DFT results

HSE06 hybrid DFT run on Cd2SiGeO6 in R3 finished: lattice constant a = 5.001 Å, lattice constant c = 15.05 Å, density = 6.441 g/cm³, mean distance to the nearest neighbour = 1.890 Å
r2SCAN meta-GGA run on HfNiAl in P-62m, No. 189, -3.6% axial strain in the [1-100] direction finished: lattice constant a = 6.619 Å, lattice constant c = 3.588 Å, density = 9.578 g/cm³, mean distance to the nearest neighbour = 2.537 Å, shortest distance from Hf to its first shell of neighbours = 2.678 Å, longest distance from Hf to its first shell of neighbours = 3.001 Å
r2SCAN meta-GGA run on beta-Zn2V2O7 finished: lattice constant a = 6.506 Å, lattice constant b = 8.492 Å, lattice constant c = 4.986 Å, density = 4.293 g/cm³, mean distance to the nearest neighbour = 1.768 Å, β of the conventional cell = 104.6 °
DFT (PBEsol) run on Pt7Ni2 in P-31m, No. 162, AFM stacking of FM (0001) layers finished: lattice constant a = 4.711 Å, lattice constant c = 6.628 Å, density = 19.33 g/cm³, mean distance to the nearest neighbour = 2.654 Å
DFT (PBEsol) run on YFeCd5 in P4/mmm, No. 123, (110) biaxial strain, ε = +0.8% (remark: not the ground state) finished: lattice constant a = 4.627 Å, lattice constant c = 7.064 Å, density = 7.761 g/cm³, mean distance to the nearest neighbour = 2.835 Å, shortest distance from Cd to its first shell of neighbours = 2.717 Å, longest distance from Cd to its first shell of neighbours = 3.298 Å
r²SCAN+D3(BJ) run on ordered W0.25Mo0.75Se2 in P-6m2, No. 187 finished: lattice constant a = 3.301 Å, lattice constant c = 26.04 Å, density = 7.455 g/cm³, mean distance to the nearest neighbour = 2.527 Å
r2SCAN meta-GGA run on Nb4Ga3 in P6/mmm, No. 191, -0.5% axial strain in the [1-100] direction finished: lattice constant a = 5.122 Å, lattice constant c = 5.023 Å, density = 8.421 g/cm³, mean distance to the nearest neighbour = 2.611 Å, shortest distance from Ga to its first shell of neighbours = 2.561 Å, longest distance from Ga to its first shell of neighbours = 2.917 Å
r2SCAN meta-GGA run on LiAg2TaSe4 in P-42m, No. 111 finished: lattice constant a = 6.144 Å, lattice constant c = 6.370 Å, density = 4.968 g/cm³, mean distance to the nearest neighbour = 2.510 Å